Relaxed structures from a DFT study of Be on Al's site at the Al core of the 30° Shockley partial in AlAs (F-43m)

They can include metastable forms and reference structures, such as a clean host or a free molecule. Learned potentials proposed many of the starting structures, and made any amorphous part.

The defect in the dipole's cell (Al287As288Be, charge +3), relaxed in r2SCAN:
576
Lattice="21.4726 -19.6914 0.9582 20.3661 19.6914 -0.876 0 0 16.0645" pbc="T T T"
As 12.511 9.411 -0.369
Al 14.844 10.229 -0.262
Al 28.77 10.231 -0.312
As 14.865 12.704 -0.256
As 17.215 6.142 -0.199
As 24.184 6.135 -0.155
Al 19.537 6.954 -0.162
Al 26.485 6.965 -0.208
As 19.51 9.412 -0.189
As 26.462 9.413 -0.227
Al 21.829 10.226 -0.18
As 21.831 12.684 -0.158
Al 17.203 13.51 -0.176
Al 24.145 13.5 -0.183
As 21.944 2.855 -0.067
Al 17.285 3.687 -0.125
Al 24.242 3.682 -0.084
As 17.26 15.978 -0.107
As 24.166 15.957 -0.116
Al 19.601 16.807 -0.072
Al 15.242 0.415 0.049
As 12.996 -0.462 0.129
As 19.777 -0.414 0.068
As 26.763 -0.423 0.096
Al 22.085 0.403 0.065
As 17.598 -3.685 0.205
As 24.592 -3.694 0.221
Al 19.908 -2.868 0.179
Al 13.018 -2.923 0.28
Al 26.911 -2.882 0.262
As 29.337 -6.966 0.399
As 31.685 -3.623 0.403
Al 10.745 -6.306 0.459
Al 31.663 -6.124 0.491
As 10.78 -3.897 0.466
As 8.404 -7.021 0.589
Al 6.101 -2.905 0.701
Al 34.044 -2.896 0.758
As 6.142 -0.432 0.838
Al 3.903 0.441 0.937
As 34.299 -0.417 1.027
As 41.228 -0.417 1.023
Al 38.929 0.425 1.056
As 4.234 2.882 1.191
Al 6.597 3.679 1.266
Al 34.596 3.792 1.412
As 6.652 6.14 1.372
Al 32.245 0.668 1.55
As 34.594 6.222 1.485
As 32.271 3.045 1.647
Al 8.998 6.92 1.558
Al 11.343 10.242 1.618
As 11.44 2.815 1.666
As 13.706 6.134 1.715
Al 29.951 7.007 1.668
As 29.944 9.446 1.681
As 9.592 -0.616 1.751
Al 13.764 3.674 1.792
As 27.658 6.161 1.796
Al 16.035 6.953 1.794
As 16.017 9.417 1.759
As 22.989 9.408 1.826
Al 18.346 10.228 1.814
Al 25.301 10.225 1.789
As 18.359 12.692 1.833
As 25.296 12.678 1.81
As 18.46 2.862 1.908
As 25.412 2.859 1.933
Al 20.773 3.68 1.928
Al 27.687 3.715 1.858
As 20.705 6.135 1.856
Al 23.017 6.953 1.85
Al 20.685 13.509 1.857
As 20.733 15.971 1.928
Al 23.056 16.803 1.917
Al 21.081 -15.981 2.141
As 16.316 -0.414 2.111
As 23.276 -0.422 2.085
As 30.198 -0.412 2.132
Al 11.785 0.4 2.056
Al 18.62 0.411 2.074
Al 25.572 0.409 2.078
As 18.753 -16.812 2.166
As 21.143 -13.524 2.231
Al 23.471 -12.707 2.247
As 21.088 -3.689 2.195
Al 16.444 -2.869 2.215
Al 23.402 -2.878 2.209
Al 16.546 -12.669 2.285
As 16.536 -10.222 2.32
As 23.493 -10.246 2.282
Al 18.854 -9.411 2.279
Al 25.821 -9.438 2.331
As 18.828 -6.957 2.268
As 25.817 -6.971 2.31
Al 14.185 -6.16 2.346
Al 21.145 -6.146 2.257
As 14.144 -3.704 2.307
As 28.115 -3.689 2.306
Al 28.144 -6.164 2.385
Al 9.563 -3.017 2.391
Al 30.445 -2.885 2.363
As 30.493 -10.29 2.477
Al 11.895 -9.44 2.457
As 11.882 -6.999 2.491
As 32.834 -6.962 2.527
Al 7.24 -6.209 2.608
Al 35.176 -6.178 2.707
As 7.252 -3.76 2.66
Al 7.492 0.41 2.728
As 35.227 -3.699 2.772
Al 37.585 -2.893 2.866
As 2.823 -0.424 2.949
Al 0.535 0.422 2.988
As 37.759 -0.424 3.053
Al 35.504 0.478 3.067
As 7.816 2.818 3.26
As 35.677 2.911 3.399
Al 33.445 7.013 3.52
Al 10.188 3.582 3.608
As 10.179 6.067 3.595
As 12.511 9.407 3.648
Al 31.083 3.808 3.679
As 31.123 6.23 3.667
Al 12.509 6.927 3.701
Al 28.777 10.246 3.701
As 14.946 2.855 3.84
As 17.209 6.136 3.819
Al 26.489 6.972 3.807
As 19.51 9.412 3.827
As 26.469 9.422 3.789
Al 14.844 10.223 3.757
Al 21.831 10.229 3.836
As 14.865 12.696 3.767
Al 17.201 13.503 3.842
Al 24.159 13.511 3.832
As 21.95 2.858 3.948
As 28.846 2.896 3.879
Al 17.275 3.677 3.895
Al 24.247 3.686 3.932
As 24.189 6.139 3.86
Al 19.533 6.952 3.855
As 21.841 12.691 3.858
As 17.254 15.97 3.914
As 24.211 15.975 3.899
Al 19.591 16.8 3.947
As 22.218 -16.812 4.143
As 19.811 -0.417 4.079
As 26.739 -0.43 4.119
Al 15.09 0.408 4.085
Al 22.107 0.406 4.078
Al 28.997 0.465 4.102
Al 17.637 -15.962 4.191
Al 24.554 -15.986 4.163
Al 19.998 -12.692 4.247
As 17.614 -3.693 4.22
As 24.586 -3.696 4.238
Al 19.92 -2.872 4.195
As 12.752 -0.429 4.191
As 17.676 -13.509 4.28
As 24.624 -13.527 4.258
Al 26.96 -12.719 4.329
As 20.006 -10.235 4.284
Al 15.381 -9.418 4.341
Al 22.329 -9.423 4.286
As 15.358 -6.97 4.338
As 22.312 -6.964 4.273
Al 24.635 -6.159 4.304
Al 17.668 -6.147 4.278
Al 12.96 -2.882 4.3
Al 26.905 -2.89 4.284
As 26.991 -10.253 4.352
As 13.071 -10.247 4.431
As 29.336 -6.968 4.417
As 31.686 -3.631 4.429
Al 29.326 -9.451 4.462
Al 10.689 -6.144 4.483
Al 31.664 -6.135 4.51
As 10.646 -3.656 4.496
As 8.396 -6.996 4.604
Al 6.171 -2.903 4.713
Al 34.048 -2.905 4.777
As 6.421 -0.437 4.807
Al 4.079 0.41 4.926
As 34.299 -0.419 5.043
As 41.199 -0.425 5.049
Al 38.921 0.429 5.088
As 4.261 2.865 5.199
Al 6.613 3.668 5.265
Al 34.603 3.799 5.444
As 6.66 6.133 5.377
As 34.596 6.227 5.514
Al 32.258 0.669 5.621
Al 9.002 6.92 5.568
Al 11.344 10.241 5.634
As 11.397 2.785 5.707
As 32.278 3.047 5.68
As 13.694 6.116 5.736
Al 29.947 7.015 5.692
As 29.943 9.451 5.694
Al 13.741 3.65 5.818
As 27.657 6.162 5.813
Al 16.027 6.943 5.812
As 16.014 9.41 5.778
As 22.988 9.406 5.842
Al 18.343 10.224 5.831
Al 25.3 10.221 5.805
As 25.291 12.672 5.83
As 18.465 2.862 5.921
Al 20.776 3.68 5.942
Al 27.682 3.718 5.887
As 20.707 6.135 5.87
Al 23.018 6.952 5.866
As 18.359 12.689 5.851
Al 20.685 13.508 5.871
As 20.736 15.971 5.94
Al 23.06 16.808 5.921
As 25.409 2.858 5.951
As 16.335 -0.42 6.065
As 23.267 -0.423 6.111
Al 18.632 0.41 6.059
Al 25.56 0.408 6.108
As 18.75 -16.809 6.185
Al 21.078 -15.977 6.16
As 21.141 -13.52 6.248
As 21.086 -3.69 6.217
Al 16.444 -2.874 6.215
Al 23.4 -2.88 6.229
As 30.202 -0.414 6.158
Al 16.55 -12.667 6.306
Al 23.467 -12.7 6.264
As 16.536 -10.221 6.344
As 23.491 -10.241 6.298
Al 18.854 -9.411 6.299
Al 25.82 -9.436 6.35
As 18.827 -6.957 6.29
As 25.816 -6.97 6.327
Al 14.189 -6.165 6.346
Al 21.144 -6.147 6.277
As 14.145 -3.711 6.284
As 28.113 -3.691 6.325
Al 11.66 0.387 6.274
Al 11.896 -9.445 6.438
As 11.885 -7.005 6.436
Al 28.144 -6.166 6.403
Al 30.443 -2.892 6.389
As 30.494 -10.291 6.491
As 32.834 -6.964 6.547
Al 7.235 -6.221 6.637
Al 9.537 -3.013 6.628
Al 35.176 -6.178 6.726
As 7.231 -3.776 6.714
As 35.225 -3.698 6.794
Al 37.584 -2.895 6.888
As 2.847 -0.416 6.902
Al 7.364 0.434 6.949
Al 0.55 0.422 6.972
As 37.755 -0.426 7.079
Al 35.502 0.476 7.106
As 9.539 -0.608 7.251
As 7.779 2.853 7.297
As 35.679 2.908 7.423
Al 33.439 7.036 7.544
Al 10.165 3.601 7.637
As 10.172 6.08 7.614
Al 31.085 3.812 7.718
As 31.122 6.236 7.688
Al 12.506 6.931 7.718
As 12.511 9.41 7.665
Al 28.771 10.228 7.722
As 17.215 6.142 7.834
Al 26.485 6.965 7.828
As 19.51 9.411 7.843
As 26.463 9.412 7.806
Al 14.844 10.228 7.774
As 14.866 12.702 7.788
Al 24.145 13.499 7.849
As 14.968 2.857 7.853
As 28.849 2.896 7.899
Al 17.285 3.687 7.908
As 24.185 6.134 7.878
Al 19.537 6.953 7.87
Al 21.829 10.225 7.852
As 21.831 12.683 7.874
Al 17.203 13.507 7.86
As 17.26 15.975 7.933
As 24.166 15.957 7.916
As 21.945 2.855 7.966
Al 24.243 3.681 7.953
Al 19.601 16.806 7.964
As 19.779 -0.413 8.102
As 26.743 -0.429 8.137
Al 15.243 0.415 8.081
Al 22.088 0.402 8.102
Al 29.001 0.464 8.138
As 22.223 -16.813 8.154
Al 17.638 -15.964 8.214
Al 24.562 -15.988 8.169
As 17.598 -3.685 8.237
Al 19.909 -2.868 8.212
As 12.997 -0.462 8.161
As 17.677 -13.512 8.299
As 24.627 -13.529 8.266
Al 19.999 -12.693 8.266
Al 26.965 -12.729 8.339
As 20.008 -10.236 8.301
Al 22.33 -9.424 8.305
As 22.314 -6.965 8.29
Al 24.636 -6.158 8.322
Al 17.658 -6.141 8.296
As 24.588 -3.696 8.255
Al 13.018 -2.924 8.312
Al 26.906 -2.889 8.305
As 26.992 -10.26 8.367
As 13.053 -10.214 8.449
Al 15.373 -9.408 8.36
As 15.343 -6.957 8.357
As 29.335 -6.971 8.434
As 31.683 -3.632 8.449
Al 29.326 -9.454 8.478
Al 10.745 -6.306 8.491
Al 31.662 -6.135 8.53
As 10.78 -3.897 8.498
As 8.405 -7.023 8.621
Al 6.101 -2.905 8.733
Al 34.046 -2.899 8.801
As 6.142 -0.433 8.871
Al 3.904 0.441 8.97
As 34.291 -0.417 9.069
As 41.23 -0.418 9.063
Al 38.933 0.424 9.113
As 4.234 2.882 9.224
Al 6.597 3.679 9.298
As 6.652 6.14 9.405
Al 34.6 3.792 9.47
As 34.596 6.223 9.525
Al 8.998 6.92 9.591
Al 32.263 0.668 9.694
As 11.44 2.815 9.699
As 32.276 3.048 9.711
As 13.706 6.134 9.748
Al 29.951 7.008 9.722
As 29.944 9.447 9.718
Al 11.343 10.243 9.652
As 9.593 -0.616 9.783
Al 13.764 3.674 9.824
As 27.658 6.16 9.832
Al 16.035 6.953 9.827
As 16.018 9.416 9.793
Al 18.346 10.227 9.848
Al 25.301 10.225 9.822
As 25.296 12.677 9.842
As 18.46 2.862 9.94
Al 27.689 3.715 9.914
As 20.705 6.135 9.888
Al 23.017 6.953 9.883
As 22.989 9.408 9.858
As 18.36 12.691 9.868
Al 20.685 13.508 9.89
Al 23.057 16.803 9.95
As 25.414 2.857 9.969
Al 20.773 3.68 9.961
As 20.734 15.97 9.962
As 16.316 -0.414 10.144
As 23.279 -0.422 10.123
Al 11.785 0.4 10.088
Al 18.62 0.411 10.107
Al 25.577 0.408 10.134
As 18.754 -16.812 10.205
Al 21.081 -15.981 10.176
As 21.088 -3.688 10.228
Al 16.444 -2.869 10.248
Al 23.402 -2.878 10.245
As 30.194 -0.411 10.183
As 21.143 -13.523 10.265
Al 16.547 -12.668 10.322
Al 23.471 -12.707 10.28
As 23.493 -10.246 10.315
Al 18.854 -9.411 10.312
As 18.828 -6.957 10.301
As 25.816 -6.971 10.343
Al 21.145 -6.145 10.291
As 14.144 -3.704 10.34
As 28.112 -3.69 10.343
As 16.537 -10.222 10.354
Al 25.821 -9.438 10.364
Al 14.185 -6.16 10.379
Al 28.143 -6.163 10.42
Al 9.563 -3.016 10.423
Al 30.442 -2.884 10.411
As 30.493 -10.29 10.511
Al 11.895 -9.44 10.492
As 11.883 -6.998 10.524
As 32.834 -6.962 10.566
Al 7.24 -6.209 10.64
Al 35.172 -6.165 10.746
As 7.252 -3.76 10.692
As 35.216 -3.686 10.822
Al 7.492 0.41 10.76
Al 37.576 -2.889 10.903
As 2.825 -0.425 10.983
Al 0.537 0.422 11.026
As 37.735 -0.421 11.093
Al 35.464 0.463 11.173
As 7.817 2.818 11.293
As 35.675 2.906 11.449
Al 10.188 3.582 11.64
As 10.18 6.067 11.628
Al 33.44 7.011 11.562
As 31.125 6.215 11.71
Al 12.509 6.928 11.734
As 12.511 9.407 11.681
Al 28.776 10.249 11.736
Al 31.109 3.786 11.782
Al 26.489 6.973 11.843
As 26.469 9.422 11.821
Al 14.843 10.226 11.789
As 14.865 12.699 11.799
As 14.945 2.855 11.872
As 28.857 2.89 11.917
Al 17.275 3.676 11.928
As 17.21 6.135 11.851
As 24.189 6.139 11.893
Al 19.533 6.951 11.887
As 19.511 9.411 11.86
Al 21.831 10.229 11.868
As 21.842 12.69 11.89
Al 17.2 13.506 11.875
Al 24.16 13.511 11.864
As 17.252 15.972 11.947
As 24.212 15.975 11.931
As 21.95 2.858 11.981
Al 24.247 3.686 11.968
Al 19.588 16.8 11.979
As 19.81 -0.417 12.112
Al 15.089 0.408 12.117
Al 22.107 0.406 12.114
As 22.219 -16.812 12.177
Al 17.628 -15.965 12.231
Al 24.555 -15.985 12.196
Al 19.92 -2.872 12.228
As 12.751 -0.429 12.224
As 26.771 -0.42 12.162
Al 29.051 0.46 12.205
As 17.676 -13.511 12.315
As 24.625 -13.526 12.29
Al 19.997 -12.692 12.282
As 20.006 -10.235 12.317
Al 22.329 -9.422 12.319
As 22.313 -6.962 12.306
Al 24.637 -6.155 12.338
Al 17.667 -6.147 12.311
As 17.614 -3.693 12.252
As 24.59 -3.693 12.272
Al 12.96 -2.881 12.332
Al 26.91 -2.879 12.325
Al 26.96 -12.718 12.361
As 26.992 -10.251 12.385
Al 15.38 -9.419 12.376
As 15.358 -6.97 12.37
As 29.337 -6.965 12.45
As 13.071 -10.248 12.464
Al 29.326 -9.447 12.495
Al 10.689 -6.142 12.515
Al 31.661 -6.12 12.544
As 10.646 -3.655 12.528
As 31.685 -3.624 12.465
As 8.396 -6.994 12.637
Al 6.172 -2.903 12.745
Al 34.031 -2.818 12.812
As 6.423 -0.437 12.839
Al 4.081 0.41 12.959
As 41.194 -0.425 13.082
As 34.119 -0.34 13.075
Al 38.911 0.425 13.122
As 4.262 2.866 13.231
Al 6.613 3.669 13.297
As 6.661 6.134 13.409
Al 34.541 3.773 13.482
As 34.589 6.209 13.548
Be 32.251 0.694 13.646
Al 9.003 6.922 13.6
As 11.397 2.785 13.74
As 32.281 2.885 13.709
Al 29.95 7.016 13.724
As 29.942 9.453 13.727
Al 11.344 10.246 13.666
Al 13.741 3.65 13.85
As 13.694 6.116 13.768
As 27.658 6.162 13.845
Al 16.027 6.943 13.843
As 16.014 9.41 13.808
Al 25.299 10.222 13.837
Al 27.689 3.715 13.917
As 20.706 6.135 13.903
Al 23.018 6.952 13.898
As 22.988 9.406 13.874
Al 18.344 10.225 13.863
As 18.36 12.689 13.882
As 25.291 12.673 13.863
Al 20.686 13.508 13.903
As 18.464 2.862 13.953
As 25.411 2.858 13.984
Al 20.775 3.68 13.974
As 20.736 15.971 13.971
Al 23.06 16.808 13.952
As 16.334 -0.42 14.097
As 23.271 -0.423 14.143
Al 18.63 0.41 14.091
Al 25.568 0.406 14.138
As 18.751 -16.812 14.219
Al 21.076 -15.977 14.193
As 21.087 -3.69 14.25
Al 16.443 -2.874 14.247
As 30.372 -0.334 14.192
As 21.142 -13.52 14.281
Al 16.538 -12.676 14.339
Al 23.468 -12.698 14.297
As 23.494 -10.238 14.33
Al 18.851 -9.413 14.331
As 18.826 -6.959 14.323
Al 21.143 -6.147 14.309
As 14.145 -3.711 14.317
Al 23.401 -2.878 14.261
Al 11.66 0.387 14.306
As 16.534 -10.227 14.376
Al 25.823 -9.429 14.382
As 25.824 -6.962 14.359
Al 14.188 -6.165 14.378
Al 28.152 -6.147 14.434
As 28.134 -3.671 14.356
Al 30.453 -2.806 14.408
As 30.495 -10.289 14.523
Al 11.895 -9.444 14.471
As 11.885 -7.003 14.468
As 32.834 -6.959 14.577
Al 7.235 -6.22 14.67
As 7.231 -3.775 14.747
Al 9.537 -3.013 14.661
Al 35.171 -6.16 14.751
As 35.217 -3.679 14.81
Al 37.575 -2.884 14.915
As 2.848 -0.416 14.933
Al 0.551 0.422 15
Al 7.364 0.435 14.982
As 37.72 -0.416 15.101
Al 35.442 0.468 15.071
As 9.539 -0.608 15.284
As 7.779 2.854 15.329
As 35.674 2.898 15.444
As 10.172 6.081 15.646
Al 33.432 7.034 15.567
Al 10.165 3.601 15.67
Al 31.109 3.785 15.675
As 31.124 6.218 15.71
Al 12.506 6.932 15.749
As 14.968 2.857 15.885
As 28.859 2.896 15.926
Al 29.034 0.456 16.094
As 22.225 -16.813 16.185
Al 17.626 -15.968 16.241
Al 24.562 -15.987 16.201
As 17.676 -13.515 16.329
As 24.628 -13.528 16.297
Al 19.996 -12.693 16.297
As 20.008 -10.237 16.333
Al 22.33 -9.423 16.336
As 22.316 -6.964 16.322
Al 17.657 -6.141 16.328
Al 26.966 -12.727 16.371
As 26.994 -10.258 16.398
Al 15.371 -9.41 16.391
As 15.343 -6.958 16.389
Al 24.638 -6.156 16.352
As 13.052 -10.215 16.481
Al 29.327 -9.45 16.509
